First-principles data

Calculations on the reaction N-ZrCl2(NH2)* + NH3 → N-ZrCl(NH2)2* + HCl (co-reactant's ligand exchange; following N-H* + ZrCl4 → N-ZrCl3* + HCl and then N-ZrCl3* + NH3 → N-ZrCl2(NH2)* + HCl; the grafted Zr is bonded to one N and three NH2 of the surface) on β-Si3N4(0001) surface with 6.0 NH2/nm² and 6.0 NH/nm² (lateral cell size 1.50 nm²) with RPBE//r2SCAN+rVV10 (remark: r2SCAN+rVV10 missed its lab check on barriers) yield an activation barrier (from the adsorbed state) of 1.36 eV, a transition-state energy (relative to the separated reactants) of 1.12 eV, a reverse barrier (from the adsorbed products) of 1.18 eV and an overall barrier (largest rise from any state to a later one, desorption included) of 1.51 eV.